{"formula": "Al2MnTe4", "sg": "P-42m", "xc": "r²SCAN+rVV10", "absolute value of the nuclear quadrupole coupling constant of aluminum [MHz]": 0.752, "max. NQR freq. (Al) [MHz]": 0.211, "principal component of the electric field gradient at the tellurium site [×10²¹ V/m²]": -27.1, "quadrupole asymmetry parameter for tellurium": 0.61}
{"formula": "C2Ge2TaTi3", "sg": "P3m1", "xc": "r2SCAN", "400–700 nm absorption cross section per volume of a sphere in water in the small-particle limit [μm²/μm³]": 13, "700–1350 nm absorption cross section per volume of a sphere in water in the small-particle limit [μm²/μm³]": 6.1}
{"formula": "B4EuIr4", "sg": "P42/n", "xc": "r2SCAN", "largest spin magnetic moment in an atom-centered sphere [μB]": 6.62}
{"formula": "Ge2RuY", "sg": "P21/m", "xc": "r2SCAN", "compression modulus [GPa]": 118}
{"formula": "Ag2GdTe4Tm", "sg": "Cmm2", "xc": "r²SCAN+rVV10 shifted to the HSE06 gap", "long-wavelength index of refraction": 3.09, "ε∞": 9.56, "refractive index at a wavelength of 589 nm": 3.85, "birefringence Δn at long wavelengths": 0.098, "birefringence at 589 nm": 0.107, "photon energy hν at the 1 per micron onset of direct absorption [eV]": 1.87}
{"formula": "Ag4Bi2O5", "sg": "Pnna", "xc": "r2SCAN", "compression modulus [GPa]": 42}
{"formula": "Ag2MgZn2", "sg": "P4/mbm", "xc": "r2SCAN", "interband imaginary permittivity ε″ at 3 eV": 8.3, "interband imaginary permittivity ε″ at 5 eV": 1.4}
{"formula": "In3Ir2La3", "sg": "P-62m", "xc": "r2SCAN", "DOS at the Fermi level [per eV per atom]": 0.72}
{"formula": "Au2La8Si", "sg": "C2/m", "xc": "r2SCAN", "remark": "metallic, and in good metals electrons carry most of the heat", "B/G ratio": 2.27, "longitudinal acoustic velocity [km s⁻¹]": 2.75, "transverse wave speed cT [km s⁻¹]": 1.45, "mean sound velocity vm [km s⁻¹]": 1.62, "Debye temperature [K]": 154, "minimum lattice thermal conductivity κ_min [W/(m·K)]": 0.32}
{"formula": "Ag5Al2La", "sg": "Immm", "xc": "r2SCAN", "unscreened Drude plasma frequency ħω_p [eV]": 5.06, "lowest of the three principal unscreened plasma energies [eV]": 4.53, "lowest-energy plasmon [eV]": 9.12, "plasmonic quality factor −ε1/ε2 at 633 nm": 1.2, "solar absorptivity of the opaque material [%]": 29, "luminous transmittance T_lum for a 10 nm thin film [%]": 37}
{"formula": "CrF6Hg3O2", "sg": "R-3m", "xc": "r²SCAN+U+rVV10", "volume per atom [Å3/atom]": 14}
{"formula": "LaAuOSe", "sg": "Cmme", "xc": "r2SCAN", "compression modulus [GPa]": 78}